Simulation summary

[HSE06] Zr2AgIn (space group P4/mmm), (110) surface, 4.4 Å film (remark: doubtful: it includes the strain energy of another functional's geometry): surface energy σ = 1.43 J/m2
[r²SCAN+SOC] monoclinic Pd8SbP2 (space group C2/m, no. 12), (100) facet, 10.6 Å thick layer (remark: doubtful: it includes the strain energy of another functional's geometry): surface energy σ = 1.17 J/m2
[PBEsol] monoclinic SnZnO2 (space group Pm, no. 6), (010) facet, 11.9 Å thick layer: surface energy σ = 0.61 J/m2
[HSE06] tetragonal Cu8In (space group I4/mmm, no. 139), (100) facet, 11.6 Å thick layer (remark: doubtful: it includes the strain energy of another functional's geometry): surface energy σ = 1.41 J/m2